Calculated properties

compound; theory; remark; adsorption energy from the free atom, once it has entered or rearranged the surface [eV]
adsorbed Mo monomer on Si(100)-(2×1) with one H at each end of every surface dimer; r2SCAN+rVV10; "this method missed its lab check on metal adatoms; one such structure, met by chance"; -3.420
single Ir adatom at a B-type step on Ir(111) with Al in every other edge site; r2SCAN+rVV10; "this method missed its lab check on metal adatoms; the program warned about an electronic state; the added element's arrangement is assumed; one such structure, met by chance"; -7.187
a single Ru adatom on Cu(111) with Sb in a quarter of its top layer; r2SCAN+rVV10; "this method missed its lab check on metal adatoms; the added element's arrangement is assumed; one such structure, met by chance"; -5.253
isolated Ru adatom at the A step of stepped Ru(0001), the step having a square microfacet and Mg in every third edge site; GGA-PBEsol; "the same calculation in r2SCAN+rVV10 missed its lab check on metal adatoms; the added element's arrangement is assumed; one such structure, met by chance"; -7.851
adsorbed Mo monomer at a type-B step (triangular microfacet) on Al(111); r2SCAN+rVV10; "this method missed its lab check on metal adatoms; functionals disagree on its spin; one such structure, met by chance"; -5.399
a single Mo adatom at a close-packed step, with Si in every second site of its edge, of Mo(110); r2SCAN+rVV10; "this method missed its lab check on metal adatoms; the slab's magnetism may be an artefact; the added element's arrangement is assumed; one such structure, met by chance"; -5.420
isolated Mo adatom on one Co layer pseudomorphic with Rh(111); GGA-PBEsol; "the same calculation in r2SCAN+rVV10 missed its lab check on metal adatoms; the added element's arrangement is assumed; one such structure, met by chance"; -6.542